DFT results

monoclinic hafnium(IV) oxide, Pb_Hf defect, charge -1, spin 1/2, about C1 symmetry, nucleus: O with 2 Hf at 1.99 to 2.08 Å and 1 Pb at 2.18 Å, 2.18 Å from the atom with the most spin by HSE06 (remark: this charge is never the stable one) → principal ¹⁷O hyperfine value (smallest in size) -49.5 MHz, principal ¹⁷O hyperfine value (middle in size) -49.7 MHz, principal ¹⁷O hyperfine value (largest in size) -95.9 MHz, core-polarization part of the isotropic ¹⁷O hyperfine coupling 12.2 MHz